PBEsol on HSE06 geometries run on β-Si3N4 (P63/m), Ti on Si's site next to interstitial H, charge 0, spin 1/2, about Cs symmetry, nucleus: Si with 4 N at 1.67 to 1.78 Å, 2.81 Å from the atom with the most spin finished: net spin on the atom (in its Voronoi cell) = 0.013 electrons
DFT-r2SCAN run on BN (boron nitride) (No. 216), (111) coherent twin boundary, rotational twin, free-electron concentration 10×10²⁰ cm⁻³ finished: expansion normal to the fault = 0.019 Å
harmonic transition-state theory on optB88-vdW//rev-vdW-DF2 run on SiH₂* → SiH* + H* step on the Ni-terminated δ-Ni₂Si(100) slab (axes b < a < c) (remark: the same calculation in rev-vdW-DF2 missed its lab check on barriers; the surface itself rearranges) finished: log10 of the forward rate constant in s⁻¹ (200 °C) = 9.9, log10 of the forward rate constant in s⁻¹ (300 °C) = 10.5, log10 of the forward rate constant in s⁻¹ (400 °C) = 10.9, log10 of the backward rate constant in s⁻¹ (300 °C, per site at unit coverages) = 10.7
PBE0-D3(BJ)//ωB97X-D3(BJ) run on gas-phase dissociative ionization e⁻ + Te(OMe) → Te⁺ + OCH3 + 2 e⁻ (remark: not checked against measurements) finished: thermochemical threshold energy at 0 K = 11.02 eV
DFT-PBEsol run on interstitial O in a stack of amorphous Al2O3 between TaN(001) electrodes, 1.9 Å from the electrode's outer plane at interface 1, 8.0×10¹³ per cm² (remark: one site in one model; another form of the defect shifts it differently; only its sign was checked against measurements) finished: shift of the electron barrier (positive if the effective work function rises) = 0.52 eV
r²SCAN with half a core hole run on amorphous ternary oxide containing indium and zinc in a mole ratio of 1 to 1, O atom (neighbours Zn at 1.92 Å (which has 4 O), Zn at 1.92 Å (4 O), In at 2.24 Å (5 O), In at 2.44 Å (6 O)), non-defective cell, melt-quench realization 2, spectrum broadened by 1 eV, photon energies calibrated using the experimental ZnO peak (remark: such values missed their lab check; a learned potential made the glass) finished: onset of the O K-edge absorption (where the cross-section reaches 0.25 Mb) = 531.52 eV, centroid of the O K-edge absorption (over 528 to 548 eV) = 538.47 eV, peak energy of the O K-edge absorption (1st of 2 peaks) = 535.3 eV, peak energy of the O K-edge absorption (2nd of 2 peaks) = 544.9 eV
DFT-r2SCAN run on P21/c monoclinic phase of HfO₂ with In dopants on 6.25% of cation sites and Ta co-dopants on 6.25%, unstressed, disorder represented by a single Hf₂₈In₂Ta₂O₆₄ quasirandom cell (remark: not checked against measurements) finished: energy relative to the polar Pca21 phase = -54.3 meV per formula unit
CCSD(T)//ωB97X-D3(BJ) run on gas-phase dissociative electron attachment e⁻ + pyridazine → C4H3N2⁻ (SMILES [c]1ccnnc1) + H (remark: not checked against measurements) finished: thermochemical threshold energy at 0 K = 2.89 eV
r²SCAN+rVV10//rev-vdW-DF2 run on decomposition of adsorbed Ru(PF₃)₄ to adsorbed Ru(PF₃)₃ and adsorbed PF₃ on the Ru(0001) surface (remark: the same calculation in rev-vdW-DF2 missed its lab check; the saddle has no imaginary mode on a rigid slab) finished: activation barrier from the adsorbed reactant = 0.01 eV
harmonic transition-state theory on optB88-vdW//rev-vdW-DF2 run on the reaction CH3CH* → CH3C* + H* on Rh(111) (remark: the same calculation in rev-vdW-DF2 missed its lab check on barriers) finished: log10 of the forward rate constant in s⁻¹ (200 °C) = 13.0, log10 of the forward rate constant in s⁻¹ (300 °C) = 13.0, log10 of the forward rate constant in s⁻¹ (400 °C) = 13.0, log10 of the backward rate constant in s⁻¹ (300 °C, per site at unit coverages) = 5.8
r²SCAN+rVV10 run on wurtzite Al0.67Sc0.33N with Ca on 8.33% of the cation sites and O on 8.33% of the anion sites, stress-free, one quasi-random Al28Sc16Ca4N44O4 cell, uniform polarization reversal through the layered hexagonal structure (remark: not checked against measurements) finished: switching barrier = 97.9 meV per formula unit, energy of the reversed state relative to the start, with the dopants left in place = 14.4 meV per formula unit, spontaneous polarization (half the charge switched along c) = 99.0 μC/cm²
DFT (LDA) run on WSe₂ (4 ML, layer sequence AbA BcB AbA BcB), stacking listed bottom to top, anions in uppercase, symmetric dual-gate doping, electronic temperature 300 K, fixed atomic positions, step = top minus bottom vacuum potential, both extrapolated to the midplane between the outermost atoms (remark: the same calculation in r2SCAN+rVV10 missed its lab check) finished: electrostatic potential step with 3×10¹³ electrons per cm² = -49.2 mV
PBEsol on r²SCAN+rVV10 geometries run on F_N substitutional defect at the 180° DW on (101̄0) in wz-GaN, zigzag IDB*, defect charge +2 e, 1 defect/99 Å² of domain wall, wall constrained to stay flat while moving (remark: not checked against measurements; uncorrected for its images' field, which can attract the wall) finished: barrier for the wall to step through the defect (easier direction) = 2.680 eV, barrier for the wall to step through the defect (harder direction) = 3.235 eV, highest overall climb for the wall to pass the defect (easier direction) = 3.661 eV, highest overall climb for the wall to pass the defect (harder direction) = 3.701 eV
rev-vdW-DF2//r²SCAN+rVV10 run on LaF₃ (0001) surface, reaction La* + N2H4(g) → La(N2H4)* at a top La atom (originally bonded to 9 F), in-plane supercell area: 1.33 nm2 (remark: not checked against measurements) finished: reaction energy of the ligand's uptake = -0.98 eV
ωB97X-D3(BJ) run on gaseous BF3(OMe2), name: (dimethyl ether)trifluoroboron finished: Hirshfeld charge on the B atom = 0.26 e, Hirshfeld charge on each F atom = -0.20 e, Hirshfeld charge on the dimethyl ether ligand = 0.35 e
HISS run on N on O's site in amorphous In-Zn oxide (In:Zn = 1:5), at an O site originally bonded to Zn at 1.95 Å, Zn at 1.96 Å, Zn at 1.96 Å, Zn at 2.01 Å (remark: a learned potential made the glass; not checked against measurements, and a related check on crystals missed; a single hole may be bound too weakly; one site in one model) finished: effective correlation energy U = -0.35 eV
PBE0-D3(BJ)//ωB97X-D3(BJ) run on electron-impact dissociative attachment of CHFClI gas forming CHFI and Cl⁻ (remark: not checked against measurements) finished: thermochemical threshold energy at 0 K = -0.16 eV
r²SCAN ΔSCF run on In-Ga-Zn oxide (amorphous, 2:2:1 metal atomic ratio), In atom (with a share of the trapped electrons; neighbours O at 2.06, 2.13 and 2.32 Å; nearest metal In at 2.83 Å; 2.84 Å from the defect) at interstitial H (charge -1; as a hydroxyl; nearest metals Ga at 2.4 Å, Zn at 2.4 Å, Ga at 2.6 Å, In at 2.8 Å and Zn at 2.9 Å) (remark: not checked against measurements; a learned potential made the glass; it may ionize in a larger cell; metals trap two of the electrons, and in HSE06 such forms are almost never as stable as charge +1; without the cell's charged background, about 0.2 eV higher per unit of positive charge) finished: core-level In 3d binding-energy shift (relative to its element's mean in the defect-free film) = -0.54 eV
DFT-HSE06 run on O vacancy near the interface of monoclinic HfO₂ with its (001) face on amorphous SiO₂, 0.5 Å into the monoclinic HfO2 from interface 2, at a site bonded to 2 Hf + 1 Si (remark: one site in one model) finished: net spin moment (charge state 0) = 0.00 μB, shortest distance across the vacancy, Si-Hf (charge state 0) = 2.79 Å
DFT-HSE06 run on wurtzite aluminum nitride (No. 186), vacant Al site, charge -2, spin 1/2, about Cs symmetry, nucleus: Al with 4 N at 1.80 to 1.93 Å, 4.98 Å from the atom with the most spin, mean of 2 alike (remark: the isotropic part lacks core polarization) finished: principal ²⁷Al hyperfine value (smallest in size) = -0.27 MHz, principal ²⁷Al hyperfine value (middle in size) = -1.37 MHz, principal ²⁷Al hyperfine value (largest in size) = -1.46 MHz
transition-state theory on rev-vdW-DF2//r²SCAN+rVV10 run on clean TiN(100), reaction EtOH → OEt* + H* (by O-H scission, with the H going to the surface's N; EtOH = ethanol), 10 Pa gas pressure, 1.16 nm² cell (remark: this method missed its lab check on sticking probabilities; the product can fall back, so it assumes a further step that takes 1 s) finished: log10 of the net rate per site in s⁻¹, ignoring competing reactions (150 °C) = -4.9, log10 of the net rate per site in s⁻¹, ignoring competing reactions (250 °C) = -6.3, log10 of the net rate per site in s⁻¹, ignoring competing reactions (350 °C) = -7.3, log10 of the net rate per site in s⁻¹, ignoring competing reactions (450 °C) = -8.0
r²SCAN-D4//ωB97X-D3(BJ) run on gas-phase dissociative electron attachment e⁻ + Zn(OtBu)2 → Zn(OtBu) + OtBu⁻ (remark: not checked against measurements) finished: thermochemical threshold energy at 0 K = 1.82 eV
ωB97M-V/SMD//B3LYP-D4 run on the aqueous cleavage of the Si-N bond of Si(NH2)2F-NH2 (a cluster model of silicon nitride) by water (helped by H3PO4), 3 further explicit waters, etchant at 1 mol/L, associative path (remark: this method missed its lab check; ωB97M-V's Si-N barriers are far below those from measured etch rates) finished: Gibbs energy barrier at 25 °C (largest rise from the reactants or any minimum reached first, even off the path) = 99.4 kJ/mol, log10 of the Eyring rate per bond in s⁻¹ (25 °C, 1 mol/L of etchant) = -4.6
r²SCAN+rVV10 run on dangling bond on an O atom bonded to two Al, near the interface between amorphous Al₂O₃ and 1L MoS₂, 1.7 Å into the amorphous Al2O3 from interface 1, Fermi level at the VBM of monolayer MoS2, against H2 molecules (remark: one site in one model; not checked against measurements) finished: formation energy from the H-passivated site (charge -1) = 2.97 eV
rev-vdW-DF2 run on amorphous SiO₂ with a surface OH density of 4.1 nm⁻², band of the antisymmetric deformation of CH3 bonded to O (4 modes per cell) at the reacting site after the step O-H* + SiPh(OMe)3 → O-SiPh(OMe)2* + MeOH, slab model with a cell area of 1.5 nm² (remark: not checked against measurements; one small patch, and a learned potential made the glass; the product may have lower forms) finished: infrared intensity (per cell, field normal to the surface) = 7.3 km/mol
scalar-relativistic r²SCAN run on Ti + Ta system (two neutral atoms in free space), different orbitals for different spins, lowest state found finished: expectation value of S² (1.3 Å apart) = 0.75, expectation value of S² (1.4 Å apart) = 0.75, expectation value of S² (1.5 Å apart) = 1.76, expectation value of S² (1.6 Å apart) = 1.76, expectation value of S² (1.8 Å apart) = 3.77, expectation value of S² (2 Å apart) = 3.77
DFT (LDA) run on zb-ZnO:Sr with Sr on 8.33% of cation sites, unstressed, disorder represented by a single Zn₄₄Sr₄O₄₈ quasirandom cell (remark: not checked against measurements) finished: energy relative to the wurtzite phase = 17.0 meV per formula unit
PBE0-D3(BJ)//ωB97X-D3(BJ) run on gas-phase electron-impact dissociative ionization MoH₂Cl₄ + e⁻ → MoHCl₄⁺ (rearranged) + H + 2e⁻ (remark: not checked against measurements; the neutral has a lower form) finished: thermochemical threshold energy at 0 K = 9.54 eV
rev-vdW-DF2//r²SCAN+rVV10 run on amorphous Al2O3 with 7.2 OH per nm², reaction [C5H7O2]* + MoOCl4 → Cl* + [C5H7O2]MoOCl3* at a full inhibitor layer of acetylacetone (enol) (bound by Hacac + OH* → C5H7O2* + H2O; 3.6 per nm²), 1.11 nm² cell (remark: not checked against measurements; a product has no bond to the surface, and might desorb; one patch of a glass that a learned potential made; the slab has a lower form) finished: reaction energy (from the separated reactants to the adsorbed products) = -1.11 eV
ωB97M-V without VV10//ωB97X-D3(BJ) run on gaseous Ru(acac)(CO)2, name: (acetylacetonato)dicarbonylruthenium (remark: not checked against measurements) finished: mean static electronic polarizability = 20.5 Å³
DFT-PBEsol run on Cu (copper) (No. 225), P randomly substituted for Cu, 12.0 defects per 100 lattice sites finished: shortest distance from P to the nearest P = 2.42 Å, shortest distance from P to the nearest Cu = 2.26 Å, shortest distance from Cu to the nearest Cu = 2.43 Å
DD-RSH-CAM run on wurtzite gallium nitride, Nb substitutional on Ga finished: emission width at 300 K (hole capture at charge +1) = 0.59 eV